MoNa<sub>2</sub>Br<sub>6</sub> (space group No. 148) | TM | D(E) averaged from about 0.2 eV below to about 0.2 eV above E<sub>F</sub>: 0.561 states/eV per atom | spin polarisation of the electronic states near the Fermi level: 100 % | highest spin magnetic moment among all atomic sites: 1.733 μB
HfPt2SSe5 (space group P3m1) | rVV10 | D(E) averaged from about 0.2 eV below to about 0.2 eV above E<sub>F</sub>: 0.077 states/eV per atom | Hill shear modulus: 27.36 GPa | VRH Young's modulus: 68.01 GPa | single-crystal elastic constant C11: 139.0 GPa | single-crystal elastic constant C12: 39.16 GPa | single-crystal elastic constant C13: 22.83 GPa